Simulation summary

crystal  space group  system  method  remark  E_form [eV/atom]  measured
Mg5Zn  P-6m2  -  HSE06  doubtful: it includes the strain energy of another functional's geometry  0.0  -
Sn2Pb3HgSe6  C2/m  -  vdW-DF-C09  doubtful: it includes the strain energy of another functional's geometry  -0.5  -
Sc6SnPbS  P3m1  -  SCAN  doubtful: it includes the strain energy of another functional's geometry  -0.8  -
Pb4CdS5  I4  -  HSE06  -  -0.6  -
zinc molybdenum oxide ZnMoO₄  C2/c  -  MS0  doubtful: it includes the strain energy of another functional's geometry  -1.8  ZnMoO4 (P-1): formation enthalpy -1139.7 kJ/mol
SbS2  C2/m  -  rVV10  -  -0.3  -
barium strontium tin telluride Ba₃Sr₃Sn₂Te₈  Pm  -  HSE06  -  -1.5  -
Zr4Cu3AuIn4  P-43m  -  PBEsol  -  -0.3  -
ZrSe2Br2  P-1  -  PET-MAD-S 1.6+D3(BJ) (machine-learned potential)  -  -1.4  -
Fe-Co-Ni-Pt compound Fe₆CoNi₅Pt₂  Amm2  -  r2SCAN  -  -0.1  -
magnesium cadmium copper silicide MgCd₃Cu₆Si₂  P3m1  -  HSE06  doubtful: it includes the strain energy of another functional's geometry  -0.1  -
TiNi2Cu  Pmmn  -  r2SCAN+rVV10  -  -0.3  -
Hf₃S₅Te  P31m  two-dimensional (2D) nanosheet, 1 monolayer  rVV10  -  -1.4  -
Cs₂KMoBrCl₅  I4mm  -  revTPSS  doubtful: it includes the strain energy of another functional's geometry  -1.5  -
Pb2CrReO6  Fm-3m  -  PBEsol  doubtful  -1.5  -
Rb₆Te₅Se  P31m  -  vdW-DF2  -  -1.0  -
Y-Ag-Ga-Al compound YAg₂GaAl  P4/nmm  -  PBEsol  -  -0.4  -
Ag₂SiO₃  Pmmn  -  r2SCAN  -  -1.5  -
Fe-Ni-Pt compound FeNiPt₅  Imm2  -  PBEsol  -  -0.1  -
Y-Ag-Ga compound Y₈Ag₂Ga  C2/m  -  SCAN+rVV10  doubtful: it includes the strain energy of another functional's geometry  -0.3  -
hafnium tantalum molybdenum silicide Hf₂TaMoSi₂  Pmn2₁  -  PET-OMAD-S (machine-learned potential)  -  -0.8  -
Ba3Mg2As4  C2/m  -  HSE06  doubtful: it includes the strain energy of another functional's geometry  -1.2  -
cadmium tin lead phosphide Cd₂SnPbP₄  I4̄  -  r2SCAN  -  -0.1  -
dysprosium nickel phosphide DyNi₂P₂  I4/mmm  -  r2SCAN  -  -1.1  -
calcium magnesium carbide Ca₅Mg₃C₁₆  Fmmm  -  HSE06  -  0.1  -
La₂Zn₄Ge₂CN  C2/m  -  optPBE-vdW  -  -0.4  -
Ta-Rh-Cu-Ni compound TaRhCuNi₃  R3m  -  PBEsol  -  -0.3  -
Lu₆AsS₄  Cmcm  -  PBEsol  -  -1.7  -
barium magnesium oxide BaMgO₂  P4/nmm  -  HSE06  -  -2.6  -
Rh-Cu-Al compound Rh₄CuAl₅  P4/mmm  -  r2SCAN+SOC  doubtful: it includes the strain energy of another functional's geometry  -1.0  -
Ti-Zn-Ga compound Ti₅Zn₂Ga₅  C2/m  -  r2SCAN+SOC  doubtful: it includes the strain energy of another functional's geometry  -0.4  -
ZrTiTe4  C2/m  sheet, 1 layer  r2SCAN+D3(BJ)  -  -0.8  -